Calculations on Ga2AlAs3 (gallium aluminum arsenide) (space group Cc) with HSE06 yield a computed band gap of 1.9 eV. With r2SCAN, we obtain for Li5BiO (lithium bismuth oxide) (space group Cmme) an E_form of -1.2 eV per atom.